Calculated properties

We ran GGA-PBE on orthorhombic Fe2Co intermetallic (Cmme) and found that its density of states within about 0.2 eV of the Fermi energy is 1.047 states/eV per atom, its spin polarization ratio near the Fermi energy is -29.51 % and its largest on-site spin moment is 2.526 μB.

We ran PW91 on the (100) face of FeB-type hafnium monosilicide (3.5 Å thick) and found that its density of states within about 0.2 eV of the Fermi energy is 0.839 states/eV per atom.

When the (100) surface of TiTaN (Cmmm) (3.5 Å film) is calculated with GGA-PBE, the density of states within about 0.2 eV of the Fermi energy is 0.828 states/eV per atom.

When the (001) face of MoSi2-type AlAu2 (13.1 Å thick) is calculated with r2SCAN meta-GGA (remark: doubtful), the density of states within about 0.2 eV of the Fermi energy is 0.257 states/eV per atom.

When the (100) face of monoclinic In6Sn intermetallic (C2/m) (11.2 Å thick) is calculated with r2SCAN meta-GGA, the density of states within about 0.2 eV of the Fermi energy is 0.534 states/eV per atom.

We ran GGA-PBEsol on trigonal PdTeSe (P3m1) and found that its density of states within about 0.2 eV of the Fermi energy is 0.439 states/eV per atom and its mean Fermi speed is 5.940 10⁵ m/s.

We ran LDA (VWN) on a sheet of Pb3CSe (P3m1) (1 layer) and found that its density of states within about 0.2 eV of the Fermi energy is 0.439 states/eV per atom.

When the (100) face of monoclinic Ru2CSi (P2_1) (13.2 Å thick) is calculated with GGA-PBE, the density of states within about 0.2 eV of the Fermi energy is 0.469 states/eV per atom.

We ran GGA-PBE on the (001) face of rock-salt niobium carbide (Fm-3m) (4.5 Å thick) and found that its density of states within about 0.2 eV of the Fermi energy is 0.365 states/eV per atom.

When the (10-10) face of hexagonal scandium gold germanide ScAuGe (P6_3mc) (7.5 Å thick) is calculated with r2SCAN meta-GGA, the density of states within about 0.2 eV of the Fermi energy is 0.580 states/eV per atom.

When the (110) face of cubic beryllium aluminum boride BeAlB (F-43m) (7.0 Å thick) is calculated with GGA-PBEsol, the density of states within about 0.2 eV of the Fermi energy is 0.074 states/eV per atom.

We ran GGA-PBE on the (11-20) face of rhombohedral HfZrCN (R3m) (6.5 Å thick) and found that its density of states within about 0.2 eV of the Fermi energy is 0.469 states/eV per atom.

When the (11-20) surface of ScCu2N2Cl (P-6m2) (7.9 Å film) is calculated with GGA-PBEsol, the density of states within about 0.2 eV of the Fermi energy is 0.740 states/eV per atom.

We ran GGA-PBEsol on the (100) face of orthorhombic PtNiGeSi (Pmn2_1) (3.5 Å thick) and found that its density of states within about 0.2 eV of the Fermi energy is 0.592 states/eV per atom.

When a (110) film of PtAl (about 13 Å thick, with Ge for the outermost Al) is calculated with DFT-LDA, the density of states within about 0.2 eV of the Fermi energy is 0.387 states/eV per atom.

We ran GGA-PBEsol on the (10-10) face of hexagonal WN (tungsten mononitride) (P6_3/mmc) (9.8 Å thick) and found that its density of states within about 0.2 eV of the Fermi energy is 0.288 states/eV per atom.